First-principles data

According to LDA, the point defect Se(As) (site 4 of 4) in In2Ga3AlAs6 (space group Pmm2, #25) (1/12 substitution) (remark: doubtful: it includes the strain energy of another functional's geometry) has a substitution energy of 0.02 eV.

At the PBEsol level, Nb substituting for Ti (3-fold site) in Ti2W2C3 (space group R3m) (1 in 8) shows a substitution energy of 0.23 eV.

According to AM05, the point defect Cl(S) in ordered Mg0.5Hg0.5S (space group I-42d, #122) (1/16 substitution) (remark: doubtful: it includes the strain energy of another functional's geometry) has a substitution energy of 0.33 eV.

According to r²SCAN+D3(BJ), P substituting for Te (site 2 of 4) in HfTiSe2Te2 (space group P3m1) (1 in 12) has a substitution energy of 0.95 eV.

According to PET-OMat-S (machine-learned potential), Cl substituting for S in 1T-VS2 (space group P-3m1) (1 in 18) (remark: doubtful: it includes the strain energy of another functional's geometry) has a substitution energy of -1.08 eV.

According to PBEsol, Os substituting for Fe (next to 8 Fe) in D03 Fe3Ga (space group Fm-3m) (1 in 24) has a substitution energy of 1.14 eV.

According to PBEsol, the point defect Al(Nb) (5-fold site) in tetragonal Nb4N3 (1/20 substitution) has a substitution energy of 0.89 eV.

According to r²SCAN, the point defect Ta(Zr) in Zr2PdAl3 (space group R-3m, #166) (1/8 substitution) has a substitution energy of 0.81 eV.

According to SevenNet-l3i5 (machine-learned potential), the point defect Fe(Al) (site 1 of 2) in D022 TaAl3 (1/27 substitution) has a substitution energy of 1.03 eV.

At the SevenNet-0+D3(BJ) (machine-learned potential) level, the point defect Ga(Zn) (site 1 of 2) in ZnAs2 (space group P21/c, #14) (1/16 substitution) (remark: doubtful: it relaxed to a cell whose proportions differ from the given one's by over 8%) shows a substitution energy of 0.04 eV.

At the HSE06 level, Br substituting for O in BeO (space group P42/mnm) (1 in 32) (remark: doubtful: it includes the strain energy of another functional's geometry) shows a substitution energy of 12.31 eV.

According to LDA, the point defect P(Sb) (site 3 of 3) in ordered InAs0.5Sb0.5 (space group Pm, #6) (1/6 substitution) (remark: doubtful: it includes the strain energy of another functional's geometry) has a substitution energy of -0.19 eV.

At the PBEsol level, Hf substituting for Hg in Cu2HgSiS4 (space group Pmn21) (1 in 4) shows a substitution energy of -1.18 eV.

According to SevenNet-l3i5 (machine-learned potential), Pb substituting for Si (next to 4 C) in Sn2Si3C2Ge3 (space group I-4m2) (1 in 15) has a substitution energy of 0.65 eV.

At the N12 level, the point defect Cl(N) (next to 3 Hf and 3 Zr) in ordered Hf0.375Zr0.625N (space group R-3m, #166) (1/16 substitution) shows a substitution energy of 4.33 eV.

At the PBEsol level, the point defect As(In) in delafossite AgInO2 (1/7 substitution) shows a substitution energy of 1.74 eV.

At the PET-OMat-S (machine-learned potential) level, the point defect S(Se) (next to 4 La and 1 Se) in LaSe2 (space group C2/m, #12) (1/16 substitution) shows a substitution energy of -0.23 eV.

According to HSE06, the point defect Mg(Sr) in BaSrRhGe (space group R3m, #160) (1/7 substitution) has a substitution energy of 0.59 eV.

According to PBEsol, the point defect Cl(N) (site 8 of 8) in Ta2W5MoN8 (space group P1, #1) (1/16 substitution) has a substitution energy of 5.06 eV.

According to HSE06, the point defect Ga(In) (site 3 of 3) in Ca2In8Sn (space group Cmmm, #65) (1/24 substitution) has a substitution energy of 0.18 eV.

At the PET-OMat-S (machine-learned potential) level, the point defect Sr(La) in LaNi2Al3 (space group P6/mmm, #191) (1/9 substitution) shows a substitution energy of 1.30 eV.

According to r²SCAN, Y substituting for Sr (site 1 of 2) in Sr2Ag2SeTeF2 (space group P4mm) (1 in 8) has a substitution energy of 1.51 eV.

At the HSE06 level, the point defect As(S) (5-fold site) in Na2GeS3 (space group P21/c, #14) (1/12 substitution) shows a substitution energy of 2.48 eV.

At the BEEF-vdW level, the point defect Pb(In) (site 1 of 5) in ordered In0.625Ga0.375P (space group P1, #1) (1/10 substitution) (remark: doubtful: it includes the strain energy of another functional's geometry) shows a substitution energy of 1.54 eV.

At the PBEsol level, the point defect Sb(Te) in K2HgTe2 (space group Ibam, #72) (1/12 substitution) shows a substitution energy of 1.62 eV.

At the HSE06 level, Hf substituting for Ti in TiSiC2 (space group Pmc21) (1 in 8) (remark: doubtful: it includes the strain energy of another functional's geometry) shows a substitution energy of 0.07 eV.

At the SG4 level, Mg substituting for In in Ta3In (space group Pm-3n) (1 in 8) shows a substitution energy of 0.99 eV.

At the PBEsol level, the point defect Ge(Sn) in A15 V3Sn (1/8 substitution) shows a substitution energy of -1.07 eV.

At the r²SCAN level, the point defect Bi(Ta) (3-fold site) in hexagonal perovskite Ba5Ta4O15 (1/4 substitution) shows a substitution energy of 8.79 eV.

At the rev-vdW-DF2 level, the point defect As(Ge) in BaRh3Ge2 (space group P6/mmm, #191) (1/12 substitution) (remark: doubtful: it includes the strain energy of another functional's geometry) shows a substitution energy of -0.06 eV.

At the HSE06 level, the point defect Sc(Ta) (site 1 of 2) in Hf3Ta2NbC6 (space group P3m1, #156) (1/6 substitution) (remark: doubtful: it includes the strain energy of another functional's geometry) shows a substitution energy of -0.38 eV.

According to PBEsol, the point defect Si(Ga) (site 3 of 3) in Ga3Al5P5As3 (space group Cm, #8) (1/6 substitution) has a substitution energy of 1.20 eV.